Calculated properties

Q: What does SevenNet-l3i5 (machine-learned potential) give for neutral Va<sub>Sc</sub> (11-fold site) in WSc<sub>6</sub>Sb<sub>2</sub> in #157 (27-atom cell, from the pure elements)?
A: The E<sub>f</sub> is 1.73 eV.

Q: What does DFT-PBEsol give for Au<sub>3</sub>V(110) surface in #129 (6.6 Å film)?
A: The total magnetic moment per atom is 0.23 Bohr magnetons per atom.

Q: What does hybrid DFT (HSE06) give for Sn<sub>Si</sub> (next to 2 Co, 2 Ni and 6 Si) in Ni<sub>2</sub>Co<sub>2</sub>RuSi<sub>10</sub> in #139 (5% Sn) (remark: doubtful: the cells may differ in a second way, such as a distortion that only some of them made, so their differences needn't come from the stated change)?
A: The near-Fermi-level density of states (DOS, window half-width ≈ 0.4 eV) is 0.229 states/eV per atom.

Task: estimate the SevenNet-l3i5 (machine-learned potential) result for Pb<sub>Al</sub> (next to 6 Al, 2 Cu and 6 Ni) in Al<sub>6</sub>Cu<sub>2</sub>Ni<sub>3</sub>Co in #38 (1 in 12).
Answer: energy of substitution 2.46 eV